| Compound | Symmetry | Case | Functional | Remark | Surface formation energy [J m⁻²] |
|---|---|---|---|---|---|
| MgCd4Se3Te2 | R3m, #160 | (11-20) surface plane, 8.8 Å film | LAK | doubtful: it includes the strain energy of another functional's geometry | 0.32 |